NaLiTi3O7 (Fmmm): theory against experiment

Density
- expt.: 3.577 g/cm³ (orthorhombic Fmmm, X-ray diffraction)
- calculated, r2SCAN: 3.6 g/cm³